Crystal & Space group & Functional & Remark & Calculated band gap E$_{g}$ [eV] \\
\hline
Pb3SSe2 & P-3m1 & WC & doubtful: the gap is so narrow that the bands may be crossed or inverted & 0.11 \\